ZrNiCuAl (space group No. 187) by r2SCAN+SOC → volume 14.9 Å³ per atom